DFT results

HSE06 gives RbNaCdO2 [I-4m2] a theoretical minimum direct energy gap of 2.39 eV.
HSE06 predicts that Ga2GeO5 [Cmcm] has a theoretical minimum direct energy gap of 4.76 eV.
HSE06 gives BaZrTeO6 [P312] a theoretical minimum direct energy gap of 4.37 eV and a theoretical E_gap with SO coupling of 4.37 eV.
HSE06 gives ZrTe4 [P21/m] a theoretical minimum direct energy gap of 0.71 eV and a theoretical E_gap with SO coupling of 0.47 eV.
HSE06 predicts that Bi2Zr4O11 [C2/c] has a theoretical minimum direct energy gap of 4.57 eV.
HSE06 gives Sn2Sb2Te5 [P-3m1] a theoretical minimum direct energy gap of 0.44 eV.
HSEsol gives pyrochlore Lu2Ti2O7 [Fd-3m] a theoretical minimum direct energy gap of 4.43 eV, a theoretical E_gap with SO coupling of 4.38 eV, a density of 7.59 g cm⁻³ and a signed distance to the hull of all other phases (positive above) of 13 meV atom⁻¹. In the lab, it shows a density of 7.29 g/cm³.
HSE06 gives MgGa2SiN4 [I-42m] a theoretical minimum direct energy gap of 4.37 eV and a theoretical E_gap with SO coupling of 4.19 eV.